Simulation summary

DFT (PBE) gives CdGeN2 [R3m] an electronic density of states near the Fermi level (within about 0.2 eV) of 0.128 states/eV per atom.
DFT (PBEsol) predicts that TiNiGeV [Pmn21] has an electronic density of states near the Fermi level (within about 0.2 eV) of 1.048 states/eV per atom.